Simulation summary

EAM (force field) run on orthorhombic Ti2W5 (No. 69), -2.25% biaxial strain in the (001) plane, other dimensions held finished: total energy per atom referenced to zero strain = 30.40 meV atom⁻¹, mean in-plane normal stress in the tension-positive convention = -14.01 GPa